Sc2S2Te (Immm) was studied in DFT-LDA, where its cell volume per atom equals 23 Å³/atom. Within GGA-PBEsol, AgIn5 (P4/mmm) is found to have a ΔE_f of 0.0 eV/atom. Y6AlSn (P4/mmm) was studied in r²SCAN, where its ΔE_f equals -0.3 eV/atom. Within r²SCAN, Ti3Te (Cmcm) (remark: without LO-TO splitting) is found to have an ω_max(Γ) of 286 cm^-1. Au6ZnCu2 (P-1) was studied in GGA-PBEsol, where its theoretical density equals 16.46 g/cm³, its average nearest-neighbor distance equals 2.668 angstrom, its a-axis length equals 4.029 angstrom, its lattice constant b equals 6.085 angstrom, its c lattice constant equals 6.309 angstrom and its mean separation ⟨d⟩ between copper and its 12 closest neighbors equals 2.734 angstrom. Within HSE, titanium orthosilicate (TiSiO4) (C2221) (with the lattice vectors of SnSiO4) is found to have a computed direct band gap of 6.287 eV. SrSnZnSb2 (Cmc21) (with the lattice vectors of BaSnZnSb2) was studied in HSE, where its computed E_gap equals 0.0 eV. Sr3Ga2SnGe (Imm2) was studied in DFT-LDA, where its cell volume per atom equals 27 Å³/atom. W2CoNi (Pmm2) was studied in GGA-PBEsol, where its transverse elastic wave velocity in the polycrystal equals 2.523 km/s and its Debye temperature (elastic) equals 361.1 K. ScNiAs (F-43m) ((001) biaxial strain, ε = -1%) was studied in r2SCAN0, where its computed E_gap equals 1.4 eV. Within r2SCAN+D3(BJ), MgSc2SnN4 (I-42m) is found to have a cell volume per atom of 14 Å³/atom. Sr2CuGa3 (P-6m2) was studied in GGA-PBEsol, where its phonon-limited basal-plane resistivity at 300 K equals 34.79 μΩ cm, its ρ_c (phonon-limited, 300 K) equals 48.07 μΩ cm, its λ_e-ph equals 0.644 and its electron MFP at 300 K equals 3.583 nm. Ti2PtAg (P4/mmm) was studied in EAM (force field), where its G_Hill equals 31.73 GPa, its E_VRH equals 87.82 GPa, its elastic stiffness c11 equals 143.1 GPa, its elastic stiffness c12 equals 104.5 GPa, its elastic stiffness c13 equals 124.6 GPa and its elastic stiffness c33 equals 160.7 GPa. Cd4ZnS4Se (R3m) ((0001) biaxial strain, ε = +3.6%) was studied in r²SCAN, where its ε(0) equals 10. Mg3TiIr4 (P4/mmm) was studied in SevenNet-0 (machine-learned potential), where its ΔE_f equals -0.6 eV/atom. Within HSE, Rb2KPdF6 (I4/m) is found to have a computed E_gap of 0.0 eV.